formula & system & method & remark & result \\
\hline
CCO(ads) → C2(ads) + O(ads) on Mo(321) at an O precoverage of 18.9 nm⁻² & 1.11 nm² cell & harmonic transition-state theory on r2SCAN+rVV10//rev-vdW-DF2 & the same calculation in rev-vdW-DF2 missed its lab check on clean surfaces' barriers; the surface itself rearranges; the layer rearranges into a lower form than its reference; an adsorbed state may be short-lived; the layer has a lower arrangement that the search missed; the barrier may be too high, as the path starts above the reactants' lowest state; counts from the reactant's rearranged layer; the top may be too high, as its layer is in a higher form than the reactant's; may include a further rebuilding of the surface & log10 of the forward rate constant in s⁻¹ (200 °C) -23.9; log10 of the forward rate constant in s⁻¹ (300 °C) -17.7; log10 of the forward rate constant in s⁻¹ (400 °C) -13.4 \\
bond-breaking step RuCl₂(CO)₃* → RuCl(CO)₃* + chlorine adatom on ruthenium (0001) with a preadsorbed CO density of 7.9 nm⁻² & 1.02 nm² cell & harmonic transition-state theory on rev-vdW-DF2 & this method missed its lab check on clean surfaces' barriers; may be too fast, as any rise to the separated fragments isn't counted & log10 of the forward rate constant in s⁻¹ (200 °C) 10.0; log10 of the forward rate constant in s⁻¹ (300 °C) 10.4; log10 of the forward rate constant in s⁻¹ (400 °C) 10.7; log10 of the reaction probability per collision from the gas (300 °C, if the layer doesn't block it) 0.0 \\
the reaction CH3CH2I* → CH2CH2I* + H* on Rh(111) precovered with 3.0 CH2CHCH2 per nm² & 1.01 nm² cell & harmonic transition-state theory on RPBE//rev-vdW-DF2 & the reactant is unbound in this method, so this means little & log10 of the forward rate constant in s⁻¹ (200 °C) -4.6; log10 of the forward rate constant in s⁻¹ (300 °C) -1.8; log10 of the forward rate constant in s⁻¹ (400 °C) 0.2 \\
N₂H₄* dissociation to 2 NH₂* on the Ir(111) surface covered with 7.8 CO per nm² & 1.03 nm² cell & harmonic transition-state theory on rev-vdW-DF2 & this method missed its lab check on clean surfaces' barriers; the layer rearranges into a higher form than its reference, and a lower one may exist; the saddle is mainly another motion than the bond's breaking & log10 of the forward rate constant in s⁻¹ (200 °C) 7.6; log10 of the forward rate constant in s⁻¹ (300 °C) 8.8; log10 of the forward rate constant in s⁻¹ (400 °C) 9.6; log10 of the backward rate constant in s⁻¹ (300 °C, per site at unit coverages) 1.8 \\